Mn solute at the fcc Cu Σ5 (001) twist grain boundary, area per solute atom of 0.64 nm²
functional: r²SCAN
remark: only its sign was checked against measurements
ΔW_sep per solute atom (Rice-Wang), solute at the most stable site of either fracture surface, negative for embrittlement: 0.07 eV
change in ideal work of separation per area, solute in its most stable free-surface site on either side: 0.02 J/m²

Cl at the coincidence-lattice interface between Rh(111) and Si-terminated 3C-SiC(111), one solute per 0.75 nm² of interface, lattice-matched at 4:3 surface cells with a 30° twist, mismatch strain of 0.7% and 0.7% taken up by SiC
functional: r²SCAN
remark: this method missed its lab check; an idealized interface, with no sites tried inside the SiC; the conductor would break within itself first; includes a transfer of charge that parted faces wouldn't have
Rice-Wang embrittlement energy per solute atom, signed negative for embrittlers and positive for cohesion enhancers, solute ending up on the SiC fracture surface: -4.97 eV
change in ideal work of separation per unit area on solute segregation, solute remaining on the SiC surface: -1.06 J/m²